{"compound": "polar orthorhombic (Pca21) HfO2 with Mg on 3.12% of the cation sites and Nb on 6.25% of the cation sites", "system": "stress-free, one quasi-random Hf29Nb2MgO64 cell, single domain, axis 1 the long one and 3 along the polarization as counted from fluorite", "method": "DFT (LDA)", "remark": "not checked against measurements", "elastic constant C11 [GPa]": 417, "elastic constant C22 [GPa]": 409, "elastic constant C33 [GPa]": 395, "elastic constant C23 [GPa]": 136, "elastic constant C13 [GPa]": 128, "elastic constant C12 [GPa]": 165}
{"compound": "ZrHfO4", "space_group": "Pc, #7", "system": "interstitial O adjacent to substitutional Si on the Hf site, polar orthorhombic phase, Hf and Zr in alternate (001) planes, charge -1, spin 1/2, about C1 symmetry, nucleus: Zr with 8 O at 2.10 to 2.39 Å, 2.14 Å from the atom with the most spin", "method": "hybrid DFT (HSE06)", "remark": "this charge is never the stable one; the sign means little, as η is near 1", "quadrupole coupling eQVzz/h of ⁹¹Zr [MHz]": 37.2, "field-gradient asymmetry η": 0.98}
{"compound": "monoclinic ZrO2", "space_group": "P21/c, #14", "system": "substitutional Cl on the O site adjacent to substitutional C on the O site, in its lowest form at each charge", "method": "hybrid DFT (HSE06)", "remark": "not checked against measurements", "change in formation energy at a hydrostatic volume change of -1.5% (charge +3, Fermi level at the valence band top) [meV]": 146, "change in formation energy at a hydrostatic volume change of +1.5% (charge +3, Fermi level at the valence band top) [meV]": -213, "change in formation energy at -2% biaxial strain in the (001) plane (charge +3, Fermi level at the valence band top) [meV]": -81, "change in formation energy at +2% biaxial strain in the (001) plane (charge +3, Fermi level at the valence band top) [meV]": -159, "change in formation energy at -1% strain under uniaxial stress along [100] (charge +3, Fermi level at the valence band top) [meV]": -32, "change in formation energy at +1% strain under uniaxial stress along [100] (charge +3, Fermi level at the valence band top) [meV]": 16}
{"compound": "α-quartz SiO2(10-10) with 7.6 vicinal silanols per nm²", "system": "etch step (*O)SiF3 + HF(g) → *OH + SiF4(g) (HF breaking the last Si-O back bond; once the site has reacted with 2 HF), 1.31 nm² cell", "method": "transition-state theory on rev-vdW-DF2//r2SCAN+rVV10", "remark": "r2SCAN+rVV10 missed its lab check on barriers", "log10 of the rate of crossing the barrier in s⁻¹ (from the gas at 1 Torr, per free site, 25 °C)": -8.8, "log10 of the rate of crossing the barrier in s⁻¹ (from the gas at 1 Torr, per free site, 250 °C)": -4.2, "log10 of the rate of crossing the barrier in s⁻¹ (from the gas at 1 Torr, per free site, 600 °C)": -1.7, "log10 of the rate constant of crossing the barrier in s⁻¹ (from the adsorbed state, 25 °C)": -7.3, "log10 of the rate constant of crossing the barrier in s⁻¹ (from the adsorbed state, 250 °C)": 1.1, "log10 of the rate constant of crossing the barrier in s⁻¹ (from the adsorbed state, 600 °C)": 5.6}
{"compound": "CoSi", "space_group": "P213", "system": "B trapped at a vacancy of Si", "method": "r2SCAN+rVV10 on rescaled r2SCAN geometries", "remark": "not checked against measurements", "log10 of the vacancies per host atom needed to trap half of the B (100 °C)": -58.3, "log10 of the vacancies per host atom needed to trap half of the B (400 °C)": -32.9, "log10 of the vacancies per host atom needed to trap half of the B (800 °C)": -21.2}
{"compound": "bixbyite In2O3", "space_group": "Ia-3", "system": "Ti on In's site next to a vacancy of In, on the In site with 6 O neighbours at a mean 2.18 Å and the In site with 6 O neighbours at a mean 2.19 Å, net spin 2 μB at charge +2 and 1 μB at charge +1", "method": "HISS", "remark": "the same atoms are lower as another defect; such barriers missed their lab check, and real ones can be far lower", "classical capture barrier from the configuration-coordinate curves (electron capture at charge +2) [eV]": 0.29, "Marcus capture barrier (electron capture at charge +2) [eV]": 0.31}
{"compound": "amorphous ternary oxide containing gallium and zinc in a mole ratio of 1 to 5", "system": "Zn atom (bonded to 4 O; 3.77 Å from the defect) at interstitial H (charge -1; as H on metal; nearest metals Zn at 1.6 Å, Zn at 1.8 Å, Zn at 3.0 Å, Zn at 3.0 Å and Zn at 3.2 Å)", "method": "LAK on r2SCAN geometries", "remark": "such values missed their lab check; a learned potential made the glass; usually not the lowest form at this charge", "quadrupole coupling C_Q of ⁶⁷Zn [MHz]": -16.7}
{"compound": "H-covered Si0.5Ge0.5(100) surface (2×1, 1 H on each dimer atom)", "system": "etch step (*Si)2(*SiH)GeH → the surface without it + GeH2(g) (GeH2 leaving, with its neighbour's H), at the Ge that starts bonded to H at 1.54, Si at 2.40, Si at 2.41 and Si at 2.44 Å, whose 2.41 Å bond breaks, whose 2.40 Å bond breaks, whose 2.44 Å bond breaks, 1.22 nm² cell", "method": "HSE06-D3(BJ)//r2SCAN+rVV10", "remark": "its k-points omit Γ, so the gap may be too wide; one random arrangement of the alloy; the saddle covers only part of the step", "calculated gap of the thin slab with its surface states (at the transition state) [eV]": 2.05}
{"compound": "amorphous ternary oxide containing indium and zinc in a mole ratio of 1 to 3", "system": "In atom (bonded to 5 O; 3.15 Å from the defect) at an O vacancy holding two H (charge +2; as one H on metal and a hydroxyl; the missing O was bonded to 4 Zn; nearest metals Zn at 1.9 Å, Zn at 1.9 Å, Zn at 2.1 Å, Zn at 3.2 Å and Zn at 3.4 Å)", "method": "LAK on r2SCAN geometries", "remark": "such values missed their lab check, which had only other elements; a learned potential made the glass", "quadrupole coupling C_Q of ¹¹⁵In [MHz]": -224}
{"compound": "Ge interstitial near the interface between HfO2/SiO2 and Si0.75Ge0.25(001) strained to Si", "system": "2.3 Å into the amorphous SiO2 from interface 4, the lower (001) face of Si0.75Ge0.25 against SiO2, bonded to 3 O at charge +2, bonded to 1 H + 1 O + 1 Si at charge 0", "method": "HISS", "remark": "one site in one model; shallow levels aren't counted; the defect moves or rebonds away from this site", "stable charge across the gap of Si0.75Ge0.25 [e]": 0.00}
{"compound": "ZnMgSe2", "space_group": "P-4m2, #115", "system": "substitutional Sr on the Mg site, an ordered alloy", "method": "DD-RSH-CAM", "remark": "a further charge may be stable", "highest stable charge [e]": 2, "lowest stable charge [e]": 0.00}
{"compound": "monoclinic HfO2", "system": "W at an interstitial site, charge +4, atom: O with 1 W at 2.17 Å, 3 Hf at 2.19 to 2.25 Å and 3 O at 2.41 to 2.63 Å, 2.2 Å from the defect", "method": "DFT (r2SCAN)", "remark": "the ground state's spin is unsure", "Bader charge of O (ground state) [e]": -1.31, "change in the Bader charge of O (from the perfect crystal) [e]": 0.04}
{"compound": "monoclinic (P21/c) HfO2 with Gd on 12.5% of cation sites and F on 6.25% of anion sites", "system": "stress-free, one quasi-random Hf28Gd4O60F4 cell", "method": "HSE06 on r2SCAN+rVV10 geometries", "remark": "not checked against measurements", "energy relative to the polar Pca21 phase [meV per formula unit]": -57.0}
{"compound": "gas-phase dissociative ionization e⁻ + SeCl(OSiMe3) → SeCl + OSiMe3⁺ (rearranged) + 2 e⁻", "method": "PBE0-D3(BJ)//ωB97X-D3(BJ)", "remark": "not checked against measurements", "thermochemical threshold energy at 0 K [eV]": 8.80}
{"compound": "O3 adsorbed on GaN(10-10), with one NH2 on each top Ga and one H on each top N", "system": "coverage 1.01 per nm², intact", "method": "ωB97M-V//r2SCAN+rVV10", "remark": "not checked against measurements; at best metastable, as a reacted form is lower in r2SCAN+rVV10", "adsorption energy (negative if bound) [eV]": -0.18}
{"compound": "amorphous In-Ga-Zn oxide (In:Ga:Zn = 10:1:1)", "system": "O atom (bonded to 3 In at 2.07 to 2.09 Å), defect-free, quenched sample 6", "method": "DFT (r2SCAN)", "remark": "such values missed their lab check; a learned potential made the glass", "quadrupole coupling C_Q of ¹⁷O [MHz]": 4.86, "field-gradient asymmetry η": 0.44}
{"compound": "amorphous SiBCN network in which 8% of the atoms are hydrogen (simulation cell Si28B24N54C8H10)", "system": "reaction Si-C + CH3OH → Si-OCH3 + H-C of one molecule with one Si-C bond, at one 1.9 Å bond picked as typical, with the attacked Si bonded to 2 N and 2 C, and the leaving C to 2 B and 2 Si at angles of 95°, 115° and 130° to the bond", "method": "PBE0-D3(BJ) on r2SCAN+rVV10 geometries", "remark": "barely checked against measurements; the glass is a bond-switching model; other bonds change too; this glass's gap and easiest reactions may be those of defects; probably about 0.2 eV too low, to judge by coupled cluster on molecules; the attacked bond doesn't fully break", "transition-state energy (relative to the free gas and the empty glass) [eV]": 3.14}
{"compound": "adsorbate-free W(110)", "system": "Ti atom (in C4H12N2Ti; bonded to 2 N, and to 3 W of the surface) of the adsorbed product of the step Ti(NMe2)3* → Ti(NMe2)2* + NMe2* (earlier: Ti(NMe2)4 dissociates at its bond to NMe2), coverage 0.88 per nm²", "method": "r2SCAN on r2SCAN+rVV10 geometries", "remark": "the product may have lower forms", "Bader charge of Ti (ground state) [e]": 1.46, "Bader charge of Ti (with the core hole, counting its charge) [e]": 1.05, "adsorbate's gain of Bader electrons with the core hole (which overstates the charge transfer)": 1.26}
{"compound": "V_C near the SiO2/4H-SiC(1-100) interface", "system": "3.7 Å into the 4H-SiC from interface 1, at a site bonded to 4 Si", "method": "HISS", "remark": "one site in one model; shallow levels aren't counted", "stable charge with the Fermi level at the VBM of 4H-SiC [e]": 2, "stable charge with the Fermi level at the CBM of 4H-SiC [e]": -2}
{"compound": "AlN(10-10) (clean surface)", "system": "C atom (in C9H17HfN2; bonded to 3 H and N; 2.7 Å above the adsorbate-free surface's top heavy atom; one of 2 alike) of reacted HfCp(NMe2)3 (split into C9H17HfN2 (on Al and N) and C2H6N (on Al)), coverage 0.59 per nm²", "method": "PBEsol ΔSCF on r2SCAN+rVV10 geometries", "remark": "not checked against measurements; other products may be lower", "core-level C 1s binding-energy shift (relative to C bonded to 3 H and N in gaseous HfCp(NMe2)3) [eV]": -0.38}
{"compound": "amorphous ternary oxide containing gallium and zinc in a mole ratio of 2 to 1", "system": "O atom (bonded to 3 Zn; 2.96 Å from the defect) at interstitial H (charge -1; as H on metal; nearest metals Ga at 1.6 Å, Zn at 1.8 Å, Zn at 3.0 Å, Ga at 3.4 Å and Ga at 3.4 Å)", "method": "HSE06 on r2SCAN geometries", "remark": "such values missed their lab check; a learned potential made the glass; usually not the lowest form at this charge", "quadrupole coupling C_Q of ¹⁷O [MHz]": -2.48}
{"compound": "Si–Si bond rupture in aqueous medium with HF as the etching species (silicon represented by the cluster SiF3–Si(OH)3)", "system": "3 further explicit waters, etchant at 1 mol/L, associative path", "method": "ωB97M-V/SMD//B3LYP-D4", "remark": "this method missed its lab check", "Gibbs energy barrier at 25 °C (largest rise from the reactants or any minimum reached first, even off the path) [kJ/mol]": 78.7, "log10 of the Eyring rate per bond in s⁻¹ (25 °C, 1 mol/L of etchant)": -1.0, "log10 of the second-order Eyring rate constant per bond in L mol⁻¹ s⁻¹ (25 °C, dilute limit)": -0.6}
{"compound": "Si2N2O/Si(001) stack", "system": "O atom (bonded to 2 Si at 1.59 to 1.60 Å with an angle of 120°; 3.8 Å from the defect's centre; 4.0 Å into the amorphous Si2N2O from the interface) at an N vacancy (charge +1; 0.7 Å into the amorphous Si2N2O from the interface) in a stack", "method": "r2SCAN ΔSCF on HSE06 geometries", "remark": "atoms' shifts narrowly missed their lab check; one small model of the interface; atoms move off their sites", "core-level O 1s binding-energy shift (relative to the mean line inside the amorphous Si2N2O without the defect) [eV]": 0.74}
{"compound": "bixbyite Y2O3", "system": "substitutional Fe on the Y site, on the Y site with 6 O neighbours at a mean 2.28 Å, net spin 4 μB at charge +1 and 5 μB at charge 0", "method": "r2SCAN + one-dimensional multiphonon theory with HSE06 coupling", "remark": "the host also self-traps holes; from an extrapolated curve; such values missed their lab check badly, and real capture can be far faster", "direct multiphonon capture cross-section at 300 K (hole capture at charge 0) [cm²]": 8.1e-16}